Calculations on gaseous InCl2(dmae)⁺ (doublet, rearranged, cation of: dichloro(2-dimethylaminoethoxo)indium) with ωB97X-D3(BJ) yield a Hirshfeld charge of the indium atom of 0.75 e, a least positive Hirshfeld partial charge among the chlorine atoms of -0.19 e, a max. Hirshfeld charge on one Cl atom of -0.17 e, an In Hirshfeld spin population of 0.00 and a spin population (Hirshfeld) of each chlorine atom of 0.00.
Calculations on gaseous In(MeCp)⁺ (doublet, cation of: (methylcyclopentadienyl)indium) with ωB97X-D3(BJ) (remark: a structure keeps a stray imaginary mode) yield a Hirshfeld charge of the indium atom of 0.60 e, a Hirshfeld charge q(MeCp) of 0.40 e, an In Hirshfeld spin population of 0.06 and a Hirshfeld spin population of the methylcyclopentadienyl group of 0.94.
Calculations on gaseous InMe(OH)2⁻ (doublet, anion of: dihydroxo(methyl)indium) with ωB97X-D3(BJ) yield a Hirshfeld charge of the indium atom of 0.19 e, a net Hirshfeld charge on the Me ligand of -0.31 e, a Hirshfeld charge of the least positive hydroxo (OH) ligand of -0.45 e, a max q<sub>Hirshfeld</sub>(OH ligand) of -0.44 e, an In Hirshfeld spin population of 0.70 and a Hirshfeld spin on the Me ligand of 0.15.
Calculations on gaseous InH(OMe)2⁻ (doublet, anion of: hydridodimethoxoindium) with ωB97X-D3(BJ) yield a Hirshfeld charge of the indium atom of 0.19 e, a q<sub>Hirshfeld</sub>(terminal H on central In) of -0.20 e, a q<sub>Hirshfeld</sub> per OCH₃ ligand of -0.49 e, an In Hirshfeld spin population of 0.71, a Hirshfeld atomic spin population of the lone hydrogen atom on the central indium of 0.11 and a Hirshfeld α − β electron population on each methoxo ligand of 0.08.
With ωB97X-D3(BJ), we obtain for gaseous InH2(PH3) (name: dihydrido(phosphine)indium) a Hirshfeld charge of the indium atom of 0.11 e, a Hirshfeld charge on each terminal H atom bonded to the central In of -0.16 e, a net charge on coordinated phosphine from Hirshfeld population analysis of 0.21 e, an In Hirshfeld spin population of 0.75, a Hirshfeld ρ<sub>s</sub> per terminal H at the central In of 0.08 and a Hirshfeld fragment spin of the phosphane ligand of 0.10.
With ωB97X-D3(BJ), we obtain for gaseous InMe(NiPr2) (name: (diisopropylamido)(methyl)indium) a Hirshfeld charge of the indium atom of 0.37 e, a net Hirshfeld charge on the Me ligand of -0.16 e, a Hirshfeld charge on the diisopropylamido ligand of -0.20 e, an In Hirshfeld spin population of 0.67, a Hirshfeld spin on the Me ligand of 0.19 and a Hirshfeld spin population on the diisopropylamido ligand of 0.14.